First-principles data

crystal & space group & system & theory & remark & result \\
\hline
Na2CO3 (sodium carbonate) & C2/m & +2% (010) biaxial strain & DFT (PBEsol) & - & theoretical E_gap 3.80 eV \\
Zr2TaC & P63/mmc & - & DFT (PBEsol) & - & formation energy per atom -0.32 eV/atom \\
Ta3Fe3S8 & R-3m & same cell size and shape as Ru3Fe3S8 & DFT (PBEsol) & doubtful & D(E) averaged from about 0.4 eV below to about 0.4 eV above E_F 0.709 states/eV per atom; electron spin polarization in an energy window around E_F -29.33 %; highest spin magnetic moment among all atomic sites 1.750 Bohr magnetons \\
CoAgCu2Al6 & P3m1 & +0.8% uniaxial strain along [0001] & DFT (PBEsol) & - & mean atomic volume 14.9 A^3/atom \\